r²SCAN run on B2 TmZn(111) surface, terminated by a half layer of Zn over Tm finished: Zn surface-atom displacement along the outward normal, referenced to the slab center = -0.32 Å
r²SCAN run on CaFeO3 (calcium ferrate(IV)) (P2_1/c), (10-1) slab, terminated by 2 O over O finished: O surface-atom displacement along the outward normal, referenced to the slab center = -0.18 Å
r²SCAN+U run on schafarzikite-type NiSb2O4(110) surface, terminated by O over Sb and O finished: O surface-atom displacement along the outward normal, referenced to the slab center = -0.01 Å
r²SCAN+U run on Sr3NiNb2O9 (strontium nickel niobate) (P-3m1), (01-12) slab, terminated by a half layer of O over SrNbO finished: O surface-atom displacement along the outward normal, referenced to the slab center = 0.31 Å
r²SCAN+U run on GaMoF6 (R-3), (0001) surface, ending in half a plane of Ga over 3 F finished: Ga surface-atom displacement along the outward normal, referenced to the slab center = 0.34 Å
r²SCAN run on monoclinic LaPt2Ge2(001) surface (P2_1/c), terminated by Ge over LaPtGe finished: Ge surface-atom displacement along the outward normal, referenced to the slab center = -0.01 Å
r²SCAN run on LaPdCd2(100) surface (Cmcm), terminated by LaPdCd2 over LaPdCd2 finished: La surface-atom displacement along the outward normal, referenced to the slab center = -0.12 Å, Pd surface-atom displacement along the outward normal, referenced to the slab center = -0.11 Å, Cd surface-atom displacement along the outward normal, referenced to the slab center = -0.03 Å
r²SCAN+rVV10 run on C6H6CuN5(001) surface (Pmmn), terminated by N over 2 C, 2 N (out of N2H2), 2 H (out of N2H2), Cu, C2H4 and 2 N finished: N surface-atom displacement along the outward normal, referenced to the slab center = 0.00 Å
r²SCAN+rVV10 run on Ba7TeSe5(130) surface (Cmcm), terminated by BaTe (out of BaTeSe2) over 2 Ba, 2 Se (out of BaTeSe2) and 2 Ba finished: Ba surface-atom displacement along the outward normal, referenced to the slab center = -0.03 Å, Te surface-atom displacement along the outward normal, referenced to the slab center = -0.10 Å
r²SCAN run on LaY2Cu2Al7 (R-3m), (01-12) surface, ending in CuAl2 over Y finished: Cu surface-atom displacement along the outward normal, referenced to the slab center = -0.26 Å, Al surface-atom displacement along the outward normal, referenced to the slab center = -0.06 Å
r²SCAN run on ZrPt(021) surface (Cmcm), terminated by Pt over Zr finished: Pt surface-atom displacement along the outward normal, referenced to the slab center = -0.24 Å
r²SCAN+rVV10 run on Cs2TlBr5 (Pnma), (101) surface, ending in CsTlBr over Br finished: Cs surface-atom displacement along the outward normal, referenced to the slab center = -0.15 Å, Br surface-atom displacement along the outward normal, referenced to the slab center = -0.04 Å, Tl surface-atom displacement along the outward normal, referenced to the slab center = -1.71 Å
r²SCAN run on Na3GaS3 (P21/c), (10-2) surface, ending in Na over Na finished: Na surface-atom displacement along the outward normal, referenced to the slab center = -0.92 Å
r²SCAN run on Sc4Ni2IrCu(11-20) surface (R-3m), terminated by Sc4Ni2IrCu over Sc4Ni2IrCu finished: Sc surface-atom displacement along the outward normal, referenced to the slab center = 0.05 Å, Ni surface-atom displacement along the outward normal, referenced to the slab center = -0.29 Å, Ir surface-atom displacement along the outward normal, referenced to the slab center = -0.19 Å, Cu surface-atom displacement along the outward normal, referenced to the slab center = -0.19 Å
r²SCAN run on Sr2BiV3O11 (P-1), (10-1) surface, ending in O over O, O, SrO, SrVO, BiVO2 and V finished: O surface-atom displacement along the outward normal, referenced to the slab center = 0.00 Å
r²SCAN run on La2Y3Ni2(001) surface (C2/m), terminated by a half layer of Y over La finished: Y surface-atom displacement along the outward normal, referenced to the slab center = -0.37 Å
r²SCAN run on La2MnIr3(01-12) surface (R-3m), terminated by a half layer of MnIr over La finished: Ir surface-atom displacement along the outward normal, referenced to the slab center = -0.37 Å, Mn surface-atom displacement along the outward normal, referenced to the slab center = -0.06 Å
r²SCAN run on BaZn2Al2(112) surface (I4/mmm), terminated by Zn over BaAl2 finished: Zn surface-atom displacement along the outward normal, referenced to the slab center = -0.35 Å
r²SCAN run on ZnGaON (Pmc21), (110) surface, ending in ZnGaON over ZnGaON finished: O surface-atom displacement along the outward normal, referenced to the slab center = -0.03 Å, Zn surface-atom displacement along the outward normal, referenced to the slab center = -0.15 Å, Ga surface-atom displacement along the outward normal, referenced to the slab center = -0.42 Å, N surface-atom displacement along the outward normal, referenced to the slab center = 0.12 Å
r²SCAN run on PtSnSe(010) surface (Pca2_1), terminated by Se over Pt finished: Se surface-atom displacement along the outward normal, referenced to the slab center = -0.03 Å
r²SCAN run on Y2B3C2(110) surface (Cmmm), terminated by Y over B finished: Y surface-atom displacement along the outward normal, referenced to the slab center = -0.05 Å
r²SCAN run on monoclinic Sr2ScSbO6(010) surface, terminated by 2 O over Sr2ScSbO2 finished: O surface-atom displacement along the outward normal, referenced to the slab center = -0.29 Å
r²SCAN+rVV10 run on ThSe2 (thorium diselenide) (Pnma), (001) slab, terminated by Se over Th finished: Se surface-atom displacement along the outward normal, referenced to the slab center = 0.18 Å
r²SCAN run on Ir2ZnB2(101) surface (I4/mmm), terminated by a half layer of Zn over B finished: Zn surface-atom displacement along the outward normal, referenced to the slab center = -0.05 Å
r²SCAN run on Ce2CoSi3(20-21) surface (P6/mmm), terminated by CoSi3 over 4 Ce finished: Si surface-atom displacement along the outward normal, referenced to the slab center = -0.09 Å, Co surface-atom displacement along the outward normal, referenced to the slab center = -1.07 Å
r²SCAN run on BaAg2(10-10) surface (P6/mmm), terminated by Ag over Ba finished: Ag surface-atom displacement along the outward normal, referenced to the slab center = -0.07 Å
r²SCAN run on Ag5InF8(110) surface (C2/m), terminated by a half layer of Ag over Ag and F finished: Ag surface-atom displacement along the outward normal, referenced to the slab center = -0.48 Å
r²SCAN run on Sc2GeS4(100) surface (Pnma), terminated by S over Ge finished: S surface-atom displacement along the outward normal, referenced to the slab center = 0.09 Å
r²SCAN run on Aurivillius-phase strontium bismuth niobate(110) surface (Cmc2_1), terminated by O over O, Bi and NbO finished: O surface-atom displacement along the outward normal, referenced to the slab center = -0.35 Å
r²SCAN run on La5Cu5O13 (P4/m), (110) surface, ending in half a plane of LaCuO over O finished: La surface-atom displacement along the outward normal, referenced to the slab center = -0.51 Å, Cu surface-atom displacement along the outward normal, referenced to the slab center = 0.20 Å, O surface-atom displacement along the outward normal, referenced to the slab center = 0.78 Å
r²SCAN run on beta-calcium tetraborate(010) surface, terminated by 2 O over CaB2 finished: O surface-atom displacement along the outward normal, referenced to the slab center = -0.06 Å
r²SCAN run on BaZn2(BO3)2 (P212121), (011) surface, ending in Zn over BO4 finished: Zn surface-atom displacement along the outward normal, referenced to the slab center = -0.66 Å